Calculated properties

Calculations on intermetallic Ca3Bi4(114) surface (No. 63) with DFT (r2SCAN) yield a work function of 3.77 eV.

With DFT (r2SCAN), we obtain for the (3-1-21) surface of iron aluminum boride Fe10Al6B (No. 162) a work function of 4.35 eV.

Calculations on the (211) surface of scandium magnesium germanide Sc2MgGe2 (No. 127) with DFT (r2SCAN) yield a work function of 3.85 eV.

With DFT (r2SCAN), we obtain for intermetallic La4Cu(121) surface (No. 87) a work function of 2.86 eV.

With DFT (r2SCAN), we obtain for the (110) surface of Co2TiGe (Fm-3m) a work function of 4.38 eV.

Calculations on the (001) surface of MoPd7 (C2/m) with DFT (r2SCAN) yield a work function of 4.60 eV.

Calculations on intermetallic UAl(111) surface (No. 51) with DFT (r2SCAN) yield a work function of 3.73 eV.

With DFT (r2SCAN), we obtain for intermetallic Sc5MgGa3(11-22) surface (No. 193) a work function of 3.67 eV.

Calculations on intermetallic CaSc4Au5(105) surface (No. 123) with DFT (r2SCAN) yield a work function of 3.52 eV.

With DFT (r2SCAN), we obtain for intermetallic Y2Fe3Al(0001) surface (No. 166) a work function of 3.01 eV.

Calculations on the (100) surface of NaTl (sodium thallide) (No. 63) with r²SCAN+rVV10 yield a work function of 2.56 eV.

With DFT (r2SCAN), we obtain for the (001) surface of magnesium iridium silicide MgIr2Si2 (No. 139) a work function of 3.42 eV.

With DFT (r2SCAN), we obtain for intermetallic Nb4Ru(310) surface (No. 12) a work function of 4.02 eV.

Calculations on Y3Se2S(010) surface (No. 71) with r²SCAN+rVV10 yield a work function of 2.59 eV.

Calculations on the (11-23) surface of calcium rhodium germanide CaRh3Ge7 (No. 167) with r²SCAN+rVV10 yield a work function of 4.18 eV.

Calculations on the (113) surface of tungsten nickel boride W3NiB3 (No. 63) (without spin polarization) with DFT (r2SCAN) yield a work function of 4.95 eV.